First-principles data

According to GGA-PBE, a sheet of TiSe2 (-3% biaxial strain in its plane) has a near-Fermi-level density of states (DOS, window half-width ≈ 0.2 eV) of 0.350 states/eV per atom.
According to revPBE, Nb$_{2}$TaHfN$_{4}$ [P2/m] (under 5 GPa) has a near-Fermi-level density of states (DOS, window half-width ≈ 0.2 eV) of 0.369 states/eV per atom.
According to GGA-PBEsol, Ga$_{3}$N$_{2}$As [P3m1] ((0001)-plane biaxial strain: +1%, cell clamped out of plane) has a near-Fermi-level density of states (DOS, window half-width ≈ 0.2 eV) of 0.127 states/eV per atom, an E(ε) − E(0) of 1.862 meV/atom and a mean in-plane stress (negative in compression) of 2.617 GPa.
At the LAK level, Al$_{6}$NbMo [C2/m] (under 8 GPa) shows a near-Fermi-level density of states (DOS, window half-width ≈ 0.2 eV) of 0.346 states/eV per atom.
According to GGA-PBEsol, VTiHfN$_{3}$ [P3m1] (biaxial ε$_{∥}$ = +1.6%, (10-10) plane) has a near-Fermi-level density of states (DOS, window half-width ≈ 0.2 eV) of 0.493 states/eV per atom, an E(ε) − E(0) of 8.479 meV/atom and a mean in-plane stress (negative in compression) of 8.703 GPa.
At the GGA-PBEsol level, Nb$_{2}$Ta$_{2}$HfC$_{5}$ [R-3m] (biaxial ε$_{∥}$ = -3%, (0001) plane) shows a near-Fermi-level density of states (DOS, window half-width ≈ 0.2 eV) of 0.303 states/eV per atom.
When Ru (P63/mmc) is measured, the shear modulus is 168.6 GPa and the Young's modulus is 414 GPa (static). According to GGA-PBE, Ru [Fm-3m] has a near-Fermi-level density of states (DOS, window half-width ≈ 0.2 eV) of 1.113 states/eV per atom, a Fermi velocity averaged over the Fermi surface of 6.676 10⁵ m/s, a shear modulus (VRH average) of 191.8 GPa, an E$_{Hill}$ of 476.3 GPa, an elastic modulus C$_{11}$ of 477.8 GPa and an elastic modulus C$_{12}$ of 221.8 GPa.
According to GGA-PBEsol, NbSi$_{3}$C$_{2}$Ge$_{2}$ [P3m1] has a near-Fermi-level density of states (DOS, window half-width ≈ 0.2 eV) of 0.275 states/eV per atom.
According to LDA, WTiS2Te2 [P-6m2] has a near-Fermi-level density of states (DOS, window half-width ≈ 0.2 eV) of 0.703 states/eV per atom and a largest local spin magnetic moment μ$_{spin}$ of 0.000 μB.
According to GGA-PBE, CuMnP [P-62m] has a near-Fermi-level density of states (DOS, window half-width ≈ 0.2 eV) of 0.625 states/eV per atom, a spin polarisation near the Fermi level of -0.22 % and a largest local spin magnetic moment μ$_{spin}$ of 2.627 μB.
At the GGA-PBE level, Ge$_{4}$SnC$_{3}$ [P3m1] (biaxial ε$_{∥}$ = +1%, (0001) plane) shows a near-Fermi-level density of states (DOS, window half-width ≈ 0.2 eV) of 0.215 states/eV per atom, an E(ε) − E(0) of 1.986 meV/atom and a mean in-plane stress (negative in compression) of 2.062 GPa.
According to MS2, LaAu [Cmcm] (-1% biaxial strain in the (001) plane) has a near-Fermi-level density of states (DOS, window half-width ≈ 0.2 eV) of 0.705 states/eV per atom and a Fermi velocity averaged over the Fermi surface of 4.453 10⁵ m/s.
At the rSCAN level, SnGe [Pmna] (+1% biaxial strain in the (001) plane) shows a near-Fermi-level density of states (DOS, window half-width ≈ 0.2 eV) of 0.068 states/eV per atom, an E(ε) − E(0) of 1.610 meV/atom and a mean in-plane stress (negative in compression) of 0.884 GPa.
At the LAK level, VWO$_{4}$ [Cmmm] shows a near-Fermi-level density of states (DOS, window half-width ≈ 0.2 eV) of 0.261 states/eV per atom, a spin polarisation near the Fermi level of 72.68 % and a largest local spin magnetic moment μ$_{spin}$ of 1.802 μB.
According to GGA-PBE, GeSb$_{2}$Se$_{2}$Te$_{2}$ [R-3m] (under 3 GPa) has a near-Fermi-level density of states (DOS, window half-width ≈ 0.2 eV) of 0.455 states/eV per atom.
At the GGA-PBE level, Nb2V2CN3 [Cm] (-1% uniaxial strain along [001]) shows a near-Fermi-level density of states (DOS, window half-width ≈ 0.2 eV) of 0.465 states/eV per atom, an E(ε) − E(0) of 1.177 meV/atom and a uniaxial stress (+ tensile, − compressive) of -3.800 GPa.
According to GGA-PBEsol, Al$_{2}$NiRh [P4/mmm] has a near-Fermi-level density of states (DOS, window half-width ≈ 0.2 eV) of 0.414 states/eV per atom, a Fermi velocity averaged over the Fermi surface of 4.838 10⁵ m/s, a shear modulus (VRH average) of 86.00 GPa, an E$_{Hill}$ of 224.3 GPa, an elastic modulus C$_{11}$ of 266.0 GPa and an elastic modulus C$_{12}$ of 146.7 GPa.
According to r²SCAN, B2 AlRh has a near-Fermi-level density of states (DOS, window half-width ≈ 0.2 eV) of 0.241 states/eV per atom and a Fermi velocity averaged over the Fermi surface of 6.084 10⁵ m/s.
According to GGA-PBE, TaPb2CGe2 [P3m1] (at 1.5 GPa) has a near-Fermi-level density of states (DOS, window half-width ≈ 0.2 eV) of 0.455 states/eV per atom.
At the r²SCAN level, FeCo [P-6m2] shows a near-Fermi-level density of states (DOS, window half-width ≈ 0.2 eV) of 1.669 states/eV per atom, a Fermi velocity averaged over the Fermi surface of 2.624 10⁵ m/s, a shear modulus (VRH average) of 154.3 GPa, an E$_{Hill}$ of 396.5 GPa, an elastic modulus C$_{11}$ of 547.0 GPa and an elastic modulus C$_{12}$ of 194.9 GPa.
At the GGA-PBEsol level, NiPdGe$_{2}$ [Pmn2$_{1}$] (biaxial ε$_{∥}$ = -0.75%, (001) plane) shows a near-Fermi-level density of states (DOS, window half-width ≈ 0.2 eV) of 0.274 states/eV per atom, an E(ε) − E(0) of 1.215 meV/atom and a mean in-plane stress (negative in compression) of -1.677 GPa.
According to AM05, L12 TiPt3 [Pm-3m] has a near-Fermi-level density of states (DOS, window half-width ≈ 0.2 eV) of 0.381 states/eV per atom and a Fermi velocity averaged over the Fermi surface of 2.709 10⁵ m/s.
At the GGA-PBE level, AuB$_{3}$O$_{6}$ [C2] shows a near-Fermi-level density of states (DOS, window half-width ≈ 0.2 eV) of 0.161 states/eV per atom, a shear modulus (VRH average) of 28.03 GPa and an E$_{Hill}$ of 76.05 GPa.
At the PW91 level, Sn4SiGe3 [Cm] (-3% biaxial strain in the (001) plane) shows a near-Fermi-level density of states (DOS, window half-width ≈ 0.2 eV) of 0.120 states/eV per atom, an E(ε) − E(0) of 16.06 meV/atom and a mean in-plane stress (negative in compression) of -2.987 GPa.